Calculated properties

| Formula | System | Method | Remark | Thermal conductivity (lattice part, 200 K) [W/(m·K)] | Thermal conductivity (lattice part, 400 K) [W/(m·K)] | Thermal conductivity (lattice part, 600 K) [W/(m·K)] |
|---|---|---|---|---|---|---|
| zinc oxide (ZnO) | Cr at the Zn position (Cr_{Zn}), orientation-averaged, defect charge +1, spin moment 3 μ_B, concentration 1·10²⁰ cm⁻³, neglecting scattering by free electrons and holes | r2SCAN + T-matrix and Boltzmann transport | this method missed its lab check on dopants that give free carriers; the defect's scattering is probably a little low; leaves out scattering by the defect's spin or reorientation | 50.2 | 25.6 | 16.7 |
| germanium (Ge) | substitutional Ir (Ir_{Ge}), charge state -1, free-carrier scattering neglected, defect concentration 1 × 10²⁰ cm⁻³ | HSE06 (partly with r2SCAN force constants) + T-matrix and Boltzmann transport | the same calculation in r2SCAN missed its lab check on dopants that give free carriers; rough, as its electronic state depends on the k-points; rough, as an atom is too loosely held to be harmonic; the force constants are rough | 21.0 | 15.5 | 12.3 |